Calculated properties

Task: estimate the GGA-PBEsol result for a 2D sheet of SnGeSeO$_3$ (remark: doubtful: the cell and its end members may not have kept one structure).
Answer: energy of mixing from SnGeO4 and SnGeSe4 as such sheets 87.94 meV/atom